Computed values

Task: estimate the PET-OMat-S (machine-learned potential) result for a neutral Ca antisite on the Cu site (Ca_Cu) (4-fold site) in Ca2Cu3ZnGe4 [P-4m2] (30-atom simulation cell, with respect to the elemental phases).
Answer: E_form 0.74 eV